DFT results

PbBr₂ (lead bromide) in Pca2₁, No. 29, Se_Br
functional: the study of a defect (r²SCAN, against HSE06's band edges)
defect formation energy for a midgap Fermi level, minimized over the allowed atomic chemical potentials: 0.44 eV

MgCaS₂ in Pmma, No. 51
functional: r2SCAN meta-GGA
modulus of rigidity: 46 GPa
elastic modulus (E): 112 GPa

Sc₉K₂RbTe₁₂ in P3̄1m, No. 162
functional: r²SCAN+rVV10
specific surface energy of the easiest face in its most favourable termination: 0.40 J/m2

Ge₃I₄Br₂ in Fdd2, No. 43
functional: r²SCAN+rVV10
E_form: -0.34 eV per atom

Zn₁₆Hf in Cmcm, No. 63, neutral V_Hf, Hf-rich
functional: r2SCAN meta-GGA
formation energy: 2.56 eV

ordered InAs₀.₁₂₅P₀.₈₇₅ in F4̄3m, No. 216
functional: r²SCAN+rVV10
total magnetic moment per atom: 0.00 μB/atom

NbNaSiO₅ in P2₁/c, No. 14
functional: r2SCAN meta-GGA
mean atomic volume: 12.2 A^3/atom

MgCu₂Cs₂I₆ in P2₁/m, No. 11
functional: r²SCAN+rVV10
total magnetic moment per atom: 0.00 μB/atom